When the C_Si-Mg_Si complex in 4H-SiC (4H host, one h and one k site of the Si sublattice, +1 charge state, spin-3/2, near-Cs symmetry) is calculated with r2SCAN on HSE06 geometries, the net spin on all the C atoms is 2.82 electrons, the net spin on all the Mg atoms is 0.09 electrons and the net spin on all the Si atoms is 0.09 electrons.